{"compound": "lanthanum rhodium germanide La3Rh4Ge4", "space_group": "Immm, No. 71", "system": "r2SCAN structure, axes a < b < c", "method": "r²SCAN + spin-orbit coupling", "(ρ₀λ)_a, constant mean free path [×10⁻¹⁶ Ω m²]": 16.7, "ρ₀λ product along b (constant mean free path approximation) [×10⁻¹⁶ Ω m²]": 20.8, "resistivity–mean free path product for transport along c, constant-λ approximation [×10⁻¹⁶ Ω m²]": 52.0, "product of bulk resistivity and electron mean free path ρ0λ (constant λ, conductivity averaged over directions) [×10⁻¹⁶ Ω m²]": 23.6}
{"compound": "amorphous GaZnO_x (Ga/Zn = 5/1)", "system": "O atom (neighbours Ga at 1.84 Å (which has 4 O), Ga at 2.01 Å (4 O), Zn at 2.05 Å (5 O), Ga at 2.23 Å (5 O); 2.58 Å from the defect) at an O vacancy (charge +2; the missing O was bonded to 3 Ga; nearest metals Ga at 2.1 Å, Ga at 2.6 Å, Ga at 2.7 Å, Ga at 2.9 Å and Ga at 3.8 Å)", "method": "HSE06 ΔSCF on r²SCAN geometries", "remark": "not checked against measurements; a learned potential made the glass; includes a lasting rearrangement of the glass; without the cell's charged background, about 0.2 eV higher per unit of positive charge", "O 1s binding energy relative to the average for oxygen in the defect-free film [eV]": 0.20}
{"compound": "low-density non-crystalline InGaZnO4 (mass density 5.53 g/cm³)", "system": "Ga atom (bonded to 4 O; to 5 O without the defect; 2.46 Å from the defect) at an O vacancy with one H 4.3 Å away (charge +1; as H on metal; the missing O was bonded to 3 Ga and 1 Zn; the metals nearest to the vacant site are Ga at 2.1 Å, Zn at 2.2 Å, Ga at 2.4 Å, Ga at 2.5 Å and Ga at 3.1 Å)", "method": "HSE06 on r²SCAN geometries", "remark": "such values missed their lab check; a learned potential made the glass; the structure isn't a minimum in HSE06", "⁷¹Ga quadrupolar coupling constant C_Q [MHz]": 12.9}
{"compound": "amorphous 1:1:2 indium-gallium-zinc oxide", "system": "O atom (bonded to 2 Ga and 1 Zn; 3.48 Å from the defect) at interstitial H (charge -1; as a hydroxyl; nearest metals Ga at 2.3 Å, Zn at 2.4 Å, In at 3.0 Å, Ga at 3.1 Å and In at 3.1 Å)", "method": "LAK on r²SCAN geometries", "remark": "such values missed their lab check; a learned potential made the glass; it may ionize in a larger cell; metals trap two of the electrons, and in HSE06 such forms are almost never as stable as charge +1", "¹⁷O quadrupole coupling constant (C_Q) [MHz]": 4.32}
{"compound": "hydroxyl-covered monoclinic ZrO2(-111) with a bridging OH density of 4.5 × 10¹⁴ cm⁻²", "system": "surface Zr atom (bonded to 6 O; 1.3 Å below the adsorbate-free surface's top heavy atom) beside the adsorbed product of the step O-H* + (O)2Zr(C5H5)(NMe2)* → (O)3Zr(C5H5)* + HNMe2 (earlier: ZrCp(NMe2)3 binds at O-H and loses NMe2 as HNMe2, then the grafted group loses NMe2 as HNMe2 to another O-H), coverage 0.75 per nm²", "method": "r²SCAN ΔSCF on r²SCAN+rVV10 geometries", "remark": "its lab check passed, but had no case like this; its calibration, in a metal, may not carry over; the product may have lower forms; less sure for a transition metal in a compound", "Zr 3d5/2 BE (vs. E_vac of the adsorbate-free surface, one-point calibration to experiment) [eV]": 186.03}
{"compound": "H_i near the o-Hf0.5Zr0.5O2(100)/a-Al2O3 interface", "system": "1.4 Å into the orthorhombic Hf0.5Zr0.5O2 from interface 1, bonded to 1 O + 1 Zr at charge +1, bonded to 2 Hf + 1 Zr at charge -2", "method": "HSE06 hybrid DFT", "remark": "one site in one model; this method missed its lab check; includes rebonding", "ΔQ between the relaxed geometries of charge states +1 and -1 [amu^½ Å]": 9.8}
{"compound": "Mg/Hf co-substituted wurtzite GaN with cation-site fractions of 16.7% Mg and 16.7% Hf", "system": "(0001) film at 0% biaxial strain, one quasi-random Ga32Mg8Hf8N48 cell, single domain", "method": "r2SCAN meta-GGA", "remark": "the same calculation in r2SCAN+rVV10 missed its lab check", "effective thin-film piezoelectric coefficient d33,f (substrate-clamped, along the surface normal) [pm/V]": 6.11}
{"compound": "SnF4(001) surface", "system": "reaction Sn(OCH3)2* + F* + CH3OH(g) → Sn(OCH3)3* + HF(g) at a top Sn atom (originally bonded to 6 F), 1.65 nm² cell", "method": "r²SCAN+rVV10", "remark": "not checked against measurements", "ligand-uptake reaction energy [eV]": 0.21}
{"compound": "NH3 adsorbed on Ru(10-15) precovered with 1.8 (EtCp) per nm²", "system": "1.69 nm² cell", "method": "rev-vdW-DF2", "shortest N-Ru distance (adsorbate N, surface Ru) [Å]": 2.22, "length of the longest N-H bond within the adsorbed species [Å]": 1.03}
{"compound": "GaN capped with SiO2 on its polar surfaces", "system": "Si atom (bonded to 3 O at 1.60 to 1.66 Å and 1 N at 1.78 Å; 2.4 Å from the defect's centre; 1.1 Å into the amorphous SiO2 from the interface at the N face (000-1) of GaN) at an O vacancy (charge +2; 1.3 Å into the amorphous SiO2 from the interface at the N face (000-1) of GaN) in a stack", "method": "HSE06 ΔSCF", "remark": "atoms' shifts narrowly missed their lab check; one small model of the interface; includes a wider rearrangement of the stack; the frozen core made Si's shifts 12% too large in test molecules", "ΔBE(Si 2p) vs. the interior mean of defect-free amorphous SiO2 [eV]": 1.03}
{"compound": "theta-Al2O3", "system": "(Ga_Al–H_i) defect complex, charge 0, spin 1/2, on the Al site with 4 O at a mean 1.77 Å, about C1 symmetry, nucleus: O with 2 Al at 1.75 to 1.82 Å and 1 Ga at 1.83 Å, 2.52 Å from the atom with the most spin", "method": "HSE06 hybrid DFT", "remark": "this charge is never the stable one", "PAW-sphere p spin population of the atom [electrons]": 0.037}
{"compound": "homogeneous gas-phase protolytic reaction between AlFI2 and HI producing AlI3 and HF", "method": "transition-state theory with Eckart tunneling on PW6B95-D3(BJ)//ωB97X-D3(BJ)", "remark": "the same calculation in ωB97M-V missed its lab check on rates", "decadic logarithm of the reaction rate constant in cm³ per molecule per second at 100 °C in the high-pressure limit": -14.7, "decadic logarithm of the reaction rate constant in cm³ per molecule per second at 200 °C in the high-pressure limit": -14.3, "decadic logarithm of the reaction rate constant in cm³ per molecule per second at 300 °C in the high-pressure limit": -14.1, "decadic logarithm of the reaction rate constant in cm³ per molecule per second at 400 °C in the high-pressure limit": -14.0}
{"compound": "Be/Hf co-substituted wurtzite AlN with cation-site fractions of 8.33% Be and 8.33% Hf", "system": "stress-free, one quasi-random Al40Be4Hf4N48 cell, uniform polarization reversal through the layered hexagonal structure", "method": "HSE06 on r²SCAN+rVV10 geometries", "remark": "not checked against measurements", "switching barrier Eb [meV per formula unit]": 172.4}
{"compound": "SnO2(110) (rutile), hydroxylated, with 4.7 terminal OH/nm² and 4.7 bridging OH/nm²", "system": "Sn atom (in C2H8NOSn; bonded to O and N, and to 3 O of the surface) of the adsorbed product of the step (O)2Sn(NMe2)2* + H2O → (O)2Sn(NMe2)(OH)* + HNMe2 (earlier: Sn(NMe2)4 binds at O-H and loses NMe2 as HNMe2, then the grafted group loses NMe2 as HNMe2 to another O-H), coverage 0.78 per nm²", "method": "r²SCAN on r²SCAN+rVV10 geometries", "remark": "one NMe2 had taken a further hydrogen beforehand, which the equation doesn't show; the product may have lower forms", "atoms-in-molecules (AIM) charge on Sn in the ground state [e]": 2.38, "QTAIM charge of Sn in the presence of the core hole, including the hole's charge [e]": 2.64, "Bader electron gain ΔN of the adsorbate in response to core ionization (overestimates the transferred charge)": 0.45}
{"compound": "(101) surface of α-cristobalite SiO2 with a single-silanol density of 4.9 nm⁻²", "system": "C atom (in C4H10BO2; bonded to 3 H and C; one of 2 alike) of the adsorbed product of the step O-H* + B(OEt)3 → O-B(OEt)2* + EtOH, coverage 0.61 per nm²", "method": "r²SCAN on r²SCAN+rVV10 geometries", "remark": "the product may have lower forms", "atoms-in-molecules (AIM) charge on C in the ground state [e]": -0.01, "QTAIM charge of C in the presence of the core hole, including the hole's charge [e]": -1.10, "Bader electron gain ΔN of the adsorbate in response to core ionization (overestimates the transferred charge)": 0.05}
{"compound": "defective α-AlF3(01-12) surface with one AlF3 added as an ad-unit", "system": "ligand transfer F* + GeCl4 → Cl* + GeFCl3, which hands Cl to the added Al atom (originally bonded to 5 F), 1.92 nm² cell", "method": "r²SCAN+rVV10", "Cl-Al separation at the saddle point (bond formed in the reaction) [Å]": 2.16, "Ge-F separation at the saddle point (bond formed in the reaction) [Å]": 1.86, "germanium-chlorine distance in the transition-state geometry, for the bond that breaks [Å]": 3.04, "fluorine-aluminum distance in the transition-state geometry, for the bond that breaks [Å]": 1.88, "ω_imag at the TS, lower bound on its absolute value [cm^-1]": 45}
{"compound": "C at the Si site near the SiO2/polar 4H-SiC interfaces, model no. 3", "system": "3.2 Å into the 4H-SiC from interface 1, the Si face, (0001), of 4H-SiC against SiO2, at a site bonded to 4 C", "method": "HSE06 hybrid DFT", "remark": "one site in one model; shallow levels aren't counted", "favoured charge state with the Fermi energy at the 4H-SiC VBM [e]": 1, "stable charge state at the CBM of 4H-SiC [e]": -1}
{"compound": "surface reaction SiH2I2* → SiHI2* + H* over NiSi(111) (Ni/Si termination) at an iPr-amd coverage of 1.3 per nm²", "system": "1.54 nm² cell, iPr-amd: N,N'-diisopropylacetamidinate", "method": "harmonic transition-state theory on RPBE//rev-vdW-DF2", "remark": "an adsorbed state may be short-lived; the reactant is unbound in this method, so this means little", "log10 kf(200 °C) in s⁻¹": 1.8, "log10 kf(300 °C) in s⁻¹": 3.6, "log10 kf(400 °C) in s⁻¹": 4.9}
{"compound": "•Si≡C3 defect near the Al2O3/4H-SiC(0001) interface", "system": "0.9 Å into the 4H-SiC from interface 1, the Si face, (0001), of 4H-SiC against Al2O3, total charge -1, reaction: among the atoms of Si-H + H in a bond of the channel, a step that breaks C-H, Si-H, O-Al and Al-O and forms Si-C, Si-H, O-Al, Al-O, Al-H, Al-O, O-Al and Al-H", "method": "HSE06 hybrid DFT", "remark": "one path at one site in one model; not checked against measurements", "energy of reaction (final minus initial state) [eV]": -2.45}
{"compound": "Mg/Ge co-substituted wurtzite AlN with cation-site fractions of 12.5% Mg and 12.5% Ge", "system": "stress-free, one quasi-random Al36Mg6Ge6N48 cell, uniform polarization reversal through the layered hexagonal structure", "method": "r²SCAN+rVV10", "average relative displacement of anions and cations on polarization reversal [Å]": 1.190, "average effective charge carried by an anion during switching [e]": -2.99}
{"compound": "amorphous In-Ga-Zn oxide (In:Ga:Zn = 1:3:6)", "system": "O atom (bonded to 4 Zn; 3.93 Å from the defect) at interstitial H (charge -1; as a hydroxyl; nearest metals Zn at 2.3 Å, Zn at 2.4 Å, Ga at 2.6 Å, Zn at 2.6 Å and In at 3.0 Å)", "method": "HSE06 on r²SCAN geometries", "remark": "such values missed their lab check; a learned potential made the glass; metals trap two of the electrons, and in HSE06 such forms are almost never as stable as charge +1; includes a lasting rearrangement of the glass; the sign means little, as η is near 1", "¹⁷O quadrupole coupling constant (C_Q) [MHz]": -1.63}
{"compound": "H_i near Al2O3/In-terminated InP(001)", "system": "9.1 Å into the InP from interface 1, the upper cation-terminated (001) face of InP against Al2O3, bonded to 1 P at charge +1, bonded to 1 In at charge -1", "method": "HSE06 hybrid DFT", "remark": "one site in one model; its depth differs with its charge; this method missed its lab check", "(+1/-1) charge transition level above the VBM of InP [eV]": 1.27, "CTL (+1/-1) depth below the InP CBM [eV]": 0.05, "+1/-1 CTL referenced to the VBM of amorphous Al2O3 [eV]": 3.07, "(+1/-1) charge transition level below the CBM of amorphous Al2O3 [eV]": 2.37}
{"compound": "CF3CHO* on Ir(100)", "method": "detailed balance with unit sticking on r²SCAN+rVV10//rev-vdW-DF2", "remark": "the same calculation in rev-vdW-DF2 missed its lab check on binding energies", "lg(k_des/s⁻¹) at T = 200 °C": -1.1, "lg(k_des/s⁻¹) at T = 300 °C": 2.3, "lg(k_des/s⁻¹) at T = 400 °C": 4.7}
{"compound": "the reaction HCOOH* → COOH* + H* on Mo(110) precovered with 7.1 CO per nm²", "system": "1.12 nm² cell", "method": "harmonic transition-state theory on RPBE//rev-vdW-DF2", "remark": "the barrier may be too high, as the path starts above the reactants' lowest state", "log10 kf(200 °C) in s⁻¹": 13.0, "log10 kf(300 °C) in s⁻¹": 13.1, "log10 kf(400 °C) in s⁻¹": 13.1, "log10 kb (s⁻¹ per site, unit coverages) at 300 °C": 5.8}